First-principles data

With rev-vdW-DF2, we obtain for one Nb atom filling a single Co vacancy 1.9 Å beneath the Co/Si-terminated (110) facet of CoSi2 (structural relaxation displaces niobium from the site) (remark: this method missed its lab check on pure metals) a formation energy of substitutional Nb on the Co site, referenced to solid Nb and ferromagnetic solid Co of 1.56 eV.

Calculations on Sc in place of one Ru atom 4.2 Å below the Al/Ru-terminated RuAl(110) surface with r2SCAN+rVV10 on rescaled rev-vdW-DF2 geometries (remark: the same calculation in rev-vdW-DF2 missed its lab check on pure metals; the slab may have a lower magnetic state) yield a reaction energy ΔE for host + Sc(s) → Sc-substituted host + Ru(s) of 0.37 eV.

With RPBE on r2SCAN geometries, we obtain for substitutional germanium on an tungsten site in a-Ru46W28N26 (site-averaged) (remark: not checked against measurements; a learned potential made the glass; only 2 sites gave a value) a substitutional formation energy referenced to bulk Ge and bulk W of 1.26 eV.

Calculations on substitutional Pd at the Si site 5.4 Å below the Sc-terminated ScSi(010) surface (lattice constants c < a < b) with r2SCAN+rVV10 on rescaled rev-vdW-DF2 geometries (remark: the same calculation in rev-vdW-DF2 missed its lab check on pure metals; run without spin, though it may be magnetic) yield a reaction energy ΔE for host + Pd(s) → Pd-substituted host + Si(s) of 0.49 eV.

With PBEsol on r2SCAN geometries, we obtain for substitutional antimony on an tantalum site in a-TaB2 (site-averaged) (remark: not checked against measurements; a learned potential made the glass) a substitutional formation energy referenced to bulk Sb and bulk Ta of 5.10 eV.

Calculations on Ru in place of one Al atom 5.7 Å below the Al-terminated NiAl(100) surface with RPBE on rescaled rev-vdW-DF2 geometries (remark: the same calculation in rev-vdW-DF2 missed its lab check on pure metals; the clean slab may be magnetic) yield a reaction energy ΔE for host + Ru(s) → Ru-substituted host + Al(s) of 1.99 eV.

With PBEsol on r2SCAN geometries, we obtain for Sb on Mo's site in amorphous Mo2C (mean over sites) (remark: not checked against measurements; a learned potential made the glass) a substitutional formation energy referenced to bulk Sb and bulk Mo of 1.42 eV.

Calculations on In_Ti defect at a depth of 0.6 Å in Si/Ti-terminated C54-TiSi2(131) (a < b < c setting, In relaxes off-site) with r2SCAN+rVV10 on rescaled rev-vdW-DF2 geometries (remark: the same calculation in rev-vdW-DF2 missed its lab check on pure metals) yield a ΔE for host + InH3(g) → host with In in place of one Ti + 3/2 H2(g) + Ti(s) of 0.37 eV and an energy of segregation from the corresponding site 4.6 Å deep to this site (negative if favorable) of -1.50 eV.

Calculations on Sb substituting for one Ti atom at a depth of 0.4 Å in Si/Ti-terminated TiSi(210) (b < c < a setting, Sb moves off the lattice site on relaxation) with RPBE on rescaled rev-vdW-DF2 geometries (remark: the same calculation in rev-vdW-DF2 missed its lab check on pure metals) yield a ΔE for host + SbH3(g) → host with Sb in place of one Ti + 3/2 H2(g) + Ti(s) of 0.98 eV and an energy of segregation from the corresponding site 5.1 Å deep to this site (negative if favorable) of -2.85 eV.

With BEEF-vdW on rescaled rev-vdW-DF2 geometries, we obtain for Nb substituting for one Ir atom at a depth of 0.3 Å in Al/Ir-terminated IrAl(110) (remark: the same calculation in rev-vdW-DF2 missed its lab check on pure metals) a reaction energy ΔE for host + Nb(s) → Nb-substituted host + Ir(s) of 1.39 eV and an energy of segregation from the corresponding site 4.4 Å deep to this site (negative if favorable) of -1.26 eV.

With r2SCAN+rVV10 on rescaled rev-vdW-DF2 geometries, we obtain for Zr in place of one Si atom 2.3 Å below the Mo/Si-terminated tetragonal MoSi2(110) surface (Zr relaxes off the site) (remark: the same calculation in rev-vdW-DF2 missed its lab check on pure metals; a host atom moved far off its site) a reaction energy ΔE for host + Zr(s) → Zr-substituted host + Si(s) of 1.63 eV and an energy of segregation from the corresponding site 4.5 Å deep to this site (negative if favorable) of -0.36 eV.

With r2SCAN+rVV10 on rescaled rev-vdW-DF2 geometries, we obtain for Sc in place of one Si atom 1.4 Å below the Si-terminated NiSi2(111) surface (remark: the same calculation in rev-vdW-DF2 missed its lab check on pure metals) a reaction energy ΔE for host + Sc(s) → Sc-substituted host + Si(s) of 0.32 eV and an energy of segregation from the corresponding site 4.6 Å deep to this site (negative if favorable) of 0.74 eV.

Calculations on the N-terminated ε-TaN(10-11) surface with one N atom 2.4 Å below it replaced by Pt with RPBE on rescaled rev-vdW-DF2 geometries (remark: the same calculation in rev-vdW-DF2 missed its lab check on pure metals; metastable, as a structure with a displaced host atom lies over 1 eV lower) yield an E_f(Pt_N) with μ_Pt from bulk Pt and μ_N = E(NH3, g) − 3/2 E(H2) of 5.79 eV and an energy of segregation from the corresponding site 4.8 Å deep to this site (negative if favorable) of -0.24 eV.

With BEEF-vdW on rescaled rev-vdW-DF2 geometries, we obtain for one rhodium atom replacing a host atom 1.7 Å beneath the (100) face of ferromagnetic nickel (remark: the same calculation in rev-vdW-DF2 missed its lab check on pure metals) a formation energy of substitutional Rh on the Ni site, referenced to solid Rh and ferromagnetic solid Ni of 0.10 eV and an energy of segregation from the corresponding site 5.2 Å deep to this site (negative if favorable) of -0.01 eV.

With RPBE on r2SCAN geometries, we obtain for substitutional zinc on an tantalum site in a-Ta4N (site-averaged) (remark: not checked against measurements; a learned potential made the glass) a substitutional formation energy referenced to bulk Zn and bulk Ta of 0.88 eV.

Calculations on Hf substituting for one Si atom at a depth of 1.6 Å in Ni/Si-terminated NiSi(010) (axis convention b < a < c) with rev-vdW-DF2 (remark: this method missed its lab check on pure metals; metastable, as a structure with a displaced host atom lies lower) yield a reaction energy ΔE for host + Hf(s) → Hf-substituted host + Si(s) of 0.33 eV and an energy of segregation from the corresponding site 5.0 Å deep to this site (negative if favorable) of -0.46 eV.